Computed values

Calculations on Pt$_4$P$_2$O$_9$ (space group Pnma, #62) with PBEsol+U yield a calculated E$_g$ of 0.00 eV. With HSE06, we obtain for Pd$_2$Co$_3$Pt$_2$Ni (space group I$\bar{4}$m2, #119) (+1.5% equibiaxial strain in (100), other strain components zero) a magnetization M of 1.14 μB/atom. Calculations on Zn$_3$SeTe$_2$ (space group I$\bar{4}$m2, #119) with Stillinger-Weber (force field) yield a cell volume per atom of 26.5 Å^3/atom. With HSE06+D3, we obtain for BiInTe$_3$ (space group R3m, #160) (fixed BiAsTe$_3$ cell) a calculated E$_g$ of 0.21 eV. Calculations on LiSr$_2$RuO$_6$ (space group I4/m, #87) with r2SCAN yield a bulk modulus K of 100 GPa. With PBEsol, we obtain for SrNiCuAu (space group Pm, #6) (biaxially strained by -0.5% in the (100) plane) a cell volume per atom of 20.3 Å^3/atom. Calculations on CoAu$_3$Ta$_4$ (space group P$\bar{3}$m1, #164) with PBEsol yield a cell volume per atom of 18.6 Å^3/atom. Calculations on CsIF$_6$ (space group R$\bar{3}$m, #166) with HSE06 yield an optical reflectance for 589 nm light of 4.620 %, a refractive index at 589 nm of 1.548 and an extinction coefficient at 589 nm of 0.000. With AM05, we obtain for Zr4Nb5 (space group P-3m1) (on the lattice of Ta4Nb5) an electronic DOS in a window of about ±0.2 eV centered on the Fermi energy of 1.706 states/eV per atom. Calculations on PuF$_3$ (space group P6$_3$/mmc, #194) with PBEsol yield a max. atomic spin moment m$_s$ of 4.411 μB. Calculations on Lu$_3$Zn$_4$Si$_2$ (space group P$\bar{6}$2m, #189) with r2SCAN yield a theoretical density of 8.811 g/cm^3, a mean nearest-neighbour distance of 2.662 angstrom, a lattice parameter a of 6.613 angstrom, a lattice parameter c of 4.193 angstrom and an avg. NN distance at the Lu site (15 neighbors) of 3.129 angstrom. With HSE03, we obtain for CsRb$_3$Cu$_2$Sn$_2$ (space group Pm, #6) an electronic DOS in a window of about ±0.2 eV centered on the Fermi energy of 0.591 states/eV per atom. With PET-OMat-S (machine-learned potential), we obtain for CuAu-ordered CuInS2 (space group P-4m2) a Hill-averaged shear modulus G$_H$ of 25.53 GPa, an aggregate Young's modulus Y (VRH) of 67.76 GPa, an elastic stiffness coefficient c$_{11}$ of 110.9 GPa, an elastic stiffness coefficient c$_{12}$ of 32.33 GPa, an elastic stiffness coefficient c$_{13}$ of 54.39 GPa and an elastic stiffness coefficient c$_{33}$ of 83.52 GPa. Calculations on Hg$_2$Zn$_5$S$_5$Se$_2$ (space group R3m, #160) with r2SCAN yield a harmonic average of the effective mass of holes over crystal directions of 0.417 m_0. With r2SCAN, we obtain for TiTa15 (space group Pm-3m) a cell volume per atom of 18.0 Å^3/atom. Calculations on Ag$_9$Li (space group Pmmm, #47) (fixed Ag$_9$Cu cell) with LDA yield a calculated E$_g$ of 0.00 eV. Calculations on SnCd3SeTe3 (space group Amm2) (+4.5% shear strain between [100] and [010]) with r2SCAN yield an E$_{strain}$ of 2.211 meV atom⁻¹ and a τ of 0.476 GPa. With r2SCAN, we obtain for TaWFe$_4$ (space group P$\bar{3}$m1, #164) an electronic DOS in a window of about ±0.4 eV centered on the Fermi energy of 0.817 states/eV per atom, a spin polarization near E$_F$ of 8.05 % and a max. atomic spin moment m$_s$ of 2.660 μB. Calculations on Nb$_3$Co$_3$GeSi$_2$ (space group P$\bar{6}$, #174) with PET-OMat-S (machine-learned potential) yield a cell volume per atom of 13.8 Å^3/atom. With r2SCAN, we obtain for Rb$_2$CuVCl$_6$ (space group P$\bar{3}$m1, #164) an enthalpy of formation of -1.71 eV/atom. With LDA+SOC, we obtain for CaCoSb$_2$ (space group P4/nmm, #129) (8 GPa) an electronic DOS in a window of about ±0.2 eV centered on the Fermi energy of 0.617 states/eV per atom, a max. atomic spin moment m$_s$ of 0.457 μB and a magnitude of the largest atomic orbital magnetic moment of 0.034 μB. With PBEsol+SOC, we obtain for TaAl$_8$ (space group I4/mmm, #139) an electronic DOS in a window of about ±0.2 eV centered on the Fermi energy of 0.564 states/eV per atom. With SCAN+rVV10, we obtain for MgTiFe$_4$ (space group F$\bar{4}$3m, #216) (ε = +1% along [111], all other strain components zero) (remark: doubtful) a magnetization M of 1.10 μB/atom. With PBEsol, we obtain for Ag$_3$CuRu$_2$ (space group Amm2, #38) a magnetization M of 0.11 μB/atom.